Calculated properties

Formula  System  Theory  Remark  Result
bare Ru(0001)  reaction OctSH → C8H17S* + H* (by C-H scission; OctSH = 1-octanethiol), 1.57 nm² cell, gas at 10 Pa  transition-state theory on r2SCAN+rVV10  this method missed its lab check on sticking probabilities; assumes that the H is carried off; crowded by its periodic images; with estimated vibrations  log₁₀ of the net reaction rate per surface site (s⁻¹) at 150 °C, side reactions ignored 4.2; log₁₀ of the net reaction rate per surface site (s⁻¹) at 250 °C, side reactions ignored 4.3; log₁₀ of the net reaction rate per surface site (s⁻¹) at 350 °C, side reactions ignored 4.2; log₁₀ of the net reaction rate per surface site (s⁻¹) at 450 °C, side reactions ignored 4.2
amorphous Al<sub>2</sub>O<sub>3</sub> with 7.2 OH per 100 Å² of surface  reaction PH3 → PH2* + H*, 10 Pa gas pressure, 1.11 nm² cell  transition-state theory on ωB97M-V//r2SCAN+rVV10  r2SCAN+rVV10 missed its lab check on sticking probabilities; includes a surface proton's move; one patch of a glass that a learned potential made; the product can fall back, so it assumes a further step that takes 1 s; the slab has a lower form; with estimated vibrations  log₁₀ of the net reaction rate per surface site (s⁻¹) at 150 °C, side reactions ignored -27.2; log₁₀ of the net reaction rate per surface site (s⁻¹) at 250 °C, side reactions ignored -24.1; log₁₀ of the net reaction rate per surface site (s⁻¹) at 350 °C, side reactions ignored -21.9; log₁₀ of the net reaction rate per surface site (s⁻¹) at 450 °C, side reactions ignored -20.3
amorphous SiO<sub>2</sub> with 4.1 OH per 100 Å² of surface  reaction [C4H12NSi]* + Ru(C6H6)(chd) → [C4H12NSi]Ru(C6H6)* + chd (Ru(C6H6)(chd) = (benzene)(1,3-cyclohexadiene)ruthenium) at a full inhibitor layer of bis(dimethylamino)dimethylsilane (bound by SiMe2(NMe2)2 + H* → SiC4H12N* + C2H7N; 2.1 per nm²), less one molecule per cell,, 10 Pa gas pressure, 1.45 nm² cell  transition-state theory on r2SCAN+rVV10  not checked against measurements; a spectator ligand has slipped on or left its metal; an unconfirmed saddle; one patch of a glass that a learned potential made; the reference layer relaxed to a lower form; the slab has a lower form; with estimated vibrations  log₁₀ of the net reaction rate per surface site (s⁻¹) at 150 °C, side reactions ignored -24.0; log₁₀ of the net reaction rate per surface site (s⁻¹) at 250 °C, side reactions ignored -19.7; log₁₀ of the net reaction rate per surface site (s⁻¹) at 350 °C, side reactions ignored -16.8
amorphous HfO2 with 6.7 OH per nm²  reaction O-H* + Ru(EtCp)2 → O-Ru(EtCp)* + EtCpH (Ru(EtCp)2 = bis(ethylcyclopentadienyl)ruthenium) at a full inhibitor layer of ethanol (bound by EtOH + OH* → C2H5O* + H2O; 5.9 per nm²), less one molecule per cell,, 1.19 nm² cell, gas at 10 Pa  transition-state theory on rev-vdW-DF2//r2SCAN+rVV10  not checked against measurements; an unconfirmed saddle; one patch of a glass that a learned potential made; with estimated vibrations  log₁₀ of the net reaction rate per surface site (s⁻¹) at 150 °C, side reactions ignored -26.8; log₁₀ of the net reaction rate per surface site (s⁻¹) at 250 °C, side reactions ignored -21.2; log₁₀ of the net reaction rate per surface site (s⁻¹) at 350 °C, side reactions ignored -17.8
NH<sub>2</sub>/NH-terminated amorphous Si<sub>3</sub>N<sub>4</sub> (4.3 NH<sub>2</sub>/nm², 4.3 NH/nm²)  reaction N-H* + Hf(NMe2)4 → N-Hf(NMe2)3* + HNMe2 (Hf(NMe2)4 = tetrakis(dimethylamido)hafnium) at a full inhibitor layer of benzotriazole (bound by benzotriazole + NH2* → C6H4N3* + NH3; 3.4 per nm²), less one molecule per cell,, 10 Pa gas pressure, 1.16 nm² cell  transition-state theory on HSE06-D3(BJ)//r2SCAN+rVV10  not checked against measurements; its edge-sharing tetrahedra may be unusually reactive; one patch of a glass that a learned potential made; the slab has a lower form; with estimated vibrations  log₁₀ of the net reaction rate per surface site (s⁻¹) at 150 °C, side reactions ignored -14.1; log₁₀ of the net reaction rate per surface site (s⁻¹) at 250 °C, side reactions ignored -12.7; log₁₀ of the net reaction rate per surface site (s⁻¹) at 350 °C, side reactions ignored -11.7
bare W(110) surface  reaction [C5H7O2]* + HfCp2Me2 → Me* + [C5H7O2]Hf(C5H5)2Me* (HfCp2Me2 = bis(cyclopentadienyl)dimethylhafnium) at a full inhibitor layer of acetylacetone (enol) (bound by Hacac → C5H7O2* + ½ H2; 2.7 per nm²), 10 Pa gas pressure, 1.48 nm² cell  transition-state theory on optB88-vdW//r2SCAN+rVV10  not checked against measurements; an unconfirmed saddle; with estimated vibrations  log₁₀ of the net reaction rate per surface site (s⁻¹) at 150 °C, side reactions ignored -20.7; log₁₀ of the net reaction rate per surface site (s⁻¹) at 250 °C, side reactions ignored -17.5; log₁₀ of the net reaction rate per surface site (s⁻¹) at 350 °C, side reactions ignored -15.6
TiN(111) capped by 1 ML O in the next-layer N positions, with one in three O bearing H  reaction O-H* + MoO2Cl2 → O-MoO2Cl* + HCl at a full inhibitor layer of trimethoxy(propyl)silane (bound by Si(nPr)(OMe)3 + H* → SiC5H13O2* + CH4O; 1.8 per nm²), 10 Pa gas pressure, 1.62 nm² cell  transition-state theory on r2SCAN+rVV10  not checked against measurements; from a constrained structure, not a true saddle; other bonds change too; the adsorbed precursor is ionized, so this holds only at about one per cell; the products lie above the transition state; with estimated vibrations  log₁₀ of the net reaction rate per surface site (s⁻¹) at 250 °C, side reactions ignored 3.9; log₁₀ of the net reaction rate per surface site (s⁻¹) at 400 °C, side reactions ignored 3.5; log₁₀ of the net reaction rate per surface site (s⁻¹) at 550 °C, side reactions ignored 3.0